DFT results

| Crystal | Space group | Functional | Relative change in magnetic moment per unit volumetric strain, (dM/M)/(dV/V) | Bulk modulus [GPa] |
|---|---|---|---|---|
| LaScZn2Al2 | P-3m1, #164 | r2SCAN meta-GGA | -0.29 | 73.7 |